DFT results

We ran ωB97M-V//r²SCAN+rVV10 with a CCSD(T) cluster correction on the etch step (*O)2SiF2 + HF(g) + HF(g) → (*O)SiF3 + *OH + HF(g) (HF breaking the Si-O back bond, with a second HF as the proton's relay; once the site has reacted with 1 HF) on OH-terminated a-SiO2, 4.1 OH/nm² (site with one Si atom initially bonded to two F (1.57, 1.58 Å) and two O (1.59, 1.61 Å), 1.45 nm² surface cell) (remark: r2SCAN+rVV10 missed its lab check on barriers; one patch of a glass that a learned potential made; one site of one small amorphous model; the surface is metastable, as it has a lower form) and found that its E_a from the adsorbed state is 1.49 eV, its ΔE_TS (relative to the separated reactants) is 0.33 eV and its reverse activation energy from the adsorbed products is 1.41 eV.
When the reaction Si-H* + HfI4 → Si-HfI3* + HI (ligand exchange on a hydrogen-ended surface) on 2×1-reconstructed Si(100) with each dimer atom terminated by one H (A = 1.18 nm² per surface cell) is calculated with ωB97M-V//r²SCAN+rVV10 (remark: not checked against measurements), the E_a from the adsorbed state is 1.73 eV, the energy of the transition state above the separated reactants is 1.11 eV, the reverse activation energy from the adsorbed products is 0.31 eV and the effective energy barrier including the desorption step (largest climb from any state to any later state) is 1.77 eV.
When the etch step (*Ge)2GeF2 + HF(g) + H2O(g) → (*Ge)GeF3 + *GeH + H2O(g) (HF breaking the Ge-Ge back bond, with H2O as the proton's relay; once the site has reacted with 1 HF) on Si0.5Ge0.5(100) 2×1 with a single H bonded to each dimer atom (surface area of 1.22 nm² per cell) is calculated with r²SCAN+rVV10 (remark: this method missed its lab check on barriers; one random arrangement of the alloy), the E_a from the adsorbed state is 1.71 eV, the ΔE_TS (relative to the separated reactants) is 0.64 eV and the reverse activation energy from the adsorbed products is 1.16 eV.
We ran rev-vdW-DF2//r²SCAN+rVV10 on the reaction MoOCl4 → MoOCl3* + Cl* on pristine amorphous Al2O3 (A = 1.11 nm² per cell) (remark: r2SCAN+rVV10 missed its lab check on barriers; one patch of a glass that a learned potential made; the adsorbed molecule has a nearly broken bond) and found that its activation barrier relative to the adsorbed state is 0.81 eV.
We ran HSE06-D3(BJ)//r²SCAN+rVV10 on the reaction Hf-N-H* + BCl3 → Hf-N-BCl2* + HCl (next cycle's ligand exchange; following N-H* + HfCl4 → N-HfCl3* + HCl and then N-HfCl3* + NH3 → N-HfCl2(NH2)* + HCl and then N-HfCl2(NH2)* + NH3 → N-HfCl(NH2)2* + HCl and then N-HfCl(NH2)2* + NH3 → N-Hf(NH2)3* + HCl; the grafted Hf is bonded to one N and two NH2 of the surface) on β-Si3N4(0001) bearing 6.0 NH2 groups and 6.0 NH groups per nm² (A = 1.50 nm² per surface cell) (remark: r2SCAN+rVV10 missed its lab check on barriers) and found that its activation energy from an intermediate is 0.91 eV, its energy of the transition state above the separated reactants is -1.84 eV, its reverse barrier height with respect to an intermediate is 1.34 eV and its effective energy barrier including the desorption step (largest climb from any state to any later state) is 1.39 eV.
When the reaction BuPO3H2 → O2P(OH)Bu* + H* (by O-H scission; BuPO3H2 = butylphosphonic acid) on Co (0001), bare (A = 1.47 nm² per cell) is calculated with optB88-vdW//r²SCAN+rVV10 (remark: r2SCAN+rVV10 missed its lab check on barriers), the activation barrier relative to the adsorbed state is 0.34 eV and the saddle-point energy relative to the isolated reactants is -1.02 eV.
We ran optB88-vdW//r²SCAN+rVV10 on the reaction Ge2H6 → Ge2H5* + H* (with the H going to the surface's N or O, opening one of the surface's Si-N bonds) on amorphous Si2N2O with surface coverages of 1.7 nm⁻² for NH2, 3.4 nm⁻² for OH and 3.4 nm⁻² for NH (A = 1.18 nm² per cell) (remark: r2SCAN+rVV10 missed its lab check on barriers; an unconfirmed saddle; its edge-sharing tetrahedra may be unusually reactive; one patch of a glass that a learned potential made; the saddle may be that of another motion; the slab has a lower form) and found that its activation barrier relative to the adsorbed state is 1.58 eV and its saddle-point energy relative to the isolated reactants is 1.01 eV.
When the reaction Ga(C2H5)3(g) → Ga(C2H5)2* + C2H5* (dissociative adsorption; Ga(C2H5)2 goes to the P atom and C2H5 to the In atom) at two top atoms that surface each other across a trough (bare In and bare P) on InP(110) clean surface (A = 1.47 nm² per surface cell) is calculated with RPBE//r²SCAN+rVV10 (remark: r2SCAN+rVV10 missed its lab check on barriers), the E_a from the adsorbed state is 0.19 eV, the energy of the transition state above the separated reactants is 0.19 eV and the reverse barrier is 0.10 eV.
When the reaction Si2H6(g) → Si2H5* + H* (dissociative adsorption) at the two atoms of one dimer (bare Si and bare Si) on clean Si(001)-2×1 with a single Sn atom at the nearest non-bonded equivalent surface site (A = 2.36 nm² per surface cell) is calculated with RPBE//r²SCAN+rVV10 (remark: r2SCAN+rVV10 missed its lab check on barriers), the E_a from the adsorbed state is 0.23 eV, the energy of the transition state above the separated reactants is 0.36 eV, the reverse barrier is 1.90 eV and the E_a,overall (largest energy increase from any state to a later one) is 0.36 eV.
We ran ωB97M-V//r²SCAN+rVV10 on the ligand transfer F* + SnCl4 → Cl* + SnFCl3, which hands Cl to a top Ga atom (originally bonded to 3 F and 2 O) on fluorinated β-Ga2O3 (010) surface with an F coverage of 11.6 nm⁻² (surface area of 1.37 nm² per cell) (remark: r2SCAN+rVV10 missed its lab check on barriers; a higher saddle may lie on the way; a lower path may exist; the barrier may be largely the molecule's release from another site; the surface is metastable, as it has a lower form) and found that its E_a from the adsorbed state is 0.61 eV, its ΔE_TS (relative to the separated reactants) is -0.73 eV, its reverse activation energy from the adsorbed products is 0.77 eV and its overall activation barrier including product desorption (maximum energy increase from any state to a subsequent one) is 1.47 eV.
When the reaction C4H10O3P* + H* → BuPO3H2 at a full inhibitor layer of butylphosphonic acid (bound by BuPO3H2 + OH* → PC4H10O3* + H2O; 3.3 per nm²) on amorphous HfO2 film surface with an areal OH density of 6.7/nm² (A = 1.19 nm² per cell) is calculated with rev-vdW-DF2//r²SCAN+rVV10 (remark: r2SCAN+rVV10 missed its lab check on layers' densities and losses; an unconfirmed saddle; one patch of a glass that a learned potential made; other bonds change too), the ΔE‡ is 0.71 eV.
We ran HSE06-D3(BJ)//r²SCAN+rVV10 on the reaction Si2H6(g) → SiH3* + SiH3* (dissociative adsorption) at the two atoms of one dimer (bare Si and bare Si) on otherwise H-covered Si(001)-2×1, with one P atom in the nearest like top site that isn't bonded to the site (no H on P, 2.36 nm² cell) (remark: r2SCAN+rVV10 missed its lab check on barriers) and found that its E_a from the adsorbed state is 0.58 eV, its energy of the transition state above the separated reactants is -0.07 eV, its reverse barrier is 2.82 eV and its E_a,overall (largest energy increase from any state to a later one) is 0.58 eV.